FeOF (P2_1/c) was studied in r²SCAN+U, where its net magnetic moment μ equals 0.00 Bohr magnetons per atom.
Within r²SCAN+U, Li2Mn3AlO8 (C2/m) is found to have a net magnetic moment μ of 0.00 Bohr magnetons per atom.
Within r2SCAN, ScZr3Al2 (Pnma) is found to have a net magnetic moment μ of 0.00 Bohr magnetons per atom.
NbSeS (P6_3mc) was studied in r²SCAN+rVV10, where its net magnetic moment μ equals 0.00 Bohr magnetons per atom.
Within r2SCAN, La2Sc2Ge2H (I4/mmm) is found to have a net magnetic moment μ of 0.37 Bohr magnetons per atom.
Within r2SCAN, Pd2Pt (P-3m1) is found to have a net magnetic moment μ of 0.40 Bohr magnetons per atom.
Ta4Cr2C3P3 (C2/c) was studied in r2SCAN, where its net magnetic moment μ equals 0.38 Bohr magnetons per atom.
Within r2SCAN, VFeRhPt (Pmmm) is found to have a net magnetic moment μ of 0.43 Bohr magnetons per atom.
Within r²SCAN+U, CaYFe2O6 (Pmn2_1) is found to have a net magnetic moment μ of 0.00 Bohr magnetons per atom.
Within r2SCAN, La11Zn4Al9 (Cmmm) is found to have a net magnetic moment μ of 0.04 Bohr magnetons per atom.
Within r²SCAN+rVV10, Cs2CoNbS4 (P-1) is found to have a net magnetic moment μ of 0.25 Bohr magnetons per atom.
CeBr2Cl (Cmcm) was studied in r²SCAN+rVV10, where its net magnetic moment μ equals 0.00 Bohr magnetons per atom.